We ran r2SCAN+rVV10 on a neutral S atom on Si's site in hydrogen-terminated Si(001)-2×1 surface, in-plane strain +3.0% (positive = tensile) (2.51 nm² supercell) and found that its mean S–host bond length with S in the top atomic layer is 2.45 Å, its d̄(S–host), third layer, under-row site is 2.39 Å, its mean bond length of S to its host neighbors in the fourth layer below a dimer row is 2.42 Å, its d̄(S–host), ninth layer is 2.49 Å and its mean S–host bond distance, layer 1, with the site's H absent is 2.35 Å.